formula, space group, system, functional, result, expt.
boron nitride, P-6m2, "2D sheet, number of layers: 1", WC, conduction band minimum below the vacuum level 1.23 eV, "BN (cubic, F-43m): electron affinity = -0.3 eV"
ReSTe, F-43m, "(001) surface, 5.1 Å film", PET-MAD-S 1.6 (machine-learned potential), surface energy γ 0.64 J/m^2, -